InMoO3 (R3c)
functional: r2SCAN+U
remark: the magnetic order is undecided
largest local moment: 1.82 Bohr magnetons
saturation magnetization: 0.56 T
energy gain of the FM state over the most stable alternative spin configuration: 0.0 meV per magnetic atom

orthorhombic HfW$_{2}$N$_{4}$ (102) surface (Pmc2$_{1}$)
functional: r2SCAN
γ$_{surf}$: 2.4 J/m²

Cu3TiO4 (P2/m)
functional: r2SCAN+U
bulk modulus: 145 GPa

tetragonal TiW$_{6}$Re$_{3}$ (P4/nmm)
functional: r2SCAN
modulus of elasticity in shear: 164 GPa
Young's modulus of elasticity: 419 GPa

rhombohedral Li$_{2}$Hf(CN$_{2}$)$_{3}$ (R$\bar{3}$c)
functional: r2SCANh
calculated band gap: 3.8 eV

orthorhombic NaInSn$_{3}$Ge$_{2}$ (P2$_{1}$2$_{1}$2), temperature: 300
functional: r2SCAN
lattice thermal conductivity along the c axis at room temperature (BTE, r2SCAN): 1.39 W/(m K)

rhombohedral CoAl$_{3}$O$_{6}$ (R3)
functional: r2SCAN
bulk modulus: 259 GPa

hexagonal YTa$_{3}$O$_{6}$ (P6$_{3}$22)
functional: r2SCAN
mean atomic volume: 13 A^3/atom

cubic Rb$_{4}$Au$_{3}$Br (Im$\bar{3}$m)
functional: r2SCAN
mean atomic volume: 35 A^3/atom

orthorhombic MgAlSiAs$_{3}$ (C222$_{1}$), temperature: 300
functional: r2SCAN
max. principal κ$_{L}$ (300 K, BTE, r2SCAN): 30.53 W/(m K)
isotopically pure average lattice thermal conductivity at room temperature (r2SCAN, BTE): 27.48 W/(m K)
relative weight of four-phonon processes in the scattering of heat-conducting phonons at room temperature (r2SCAN Boltzmann transport): 10.6 %
MFP below which phonons contribute 50% of κ$_{lat}$ at room temperature (r²SCAN, BTE): 322.6 nm
phononic thermal conductivity κ$_{ph}$ parallel to the crystallographic a axis at room temperature from the BTE at the r2SCAN level: 23.45 W/(m K)
lattice thermal cond. κ$_{latt}$ ∥ b (T = 300 K, r2SCAN, Boltzmann eq.): 27.80 W/(m K)

TiV2CN2 (P63/mmc)
functional: r2SCAN
heat of formation: -1.2 eV per atom

Y2W3O12 (I41/a)
functional: r2SCAN
net magnetic moment μ: 0.0 μB/atom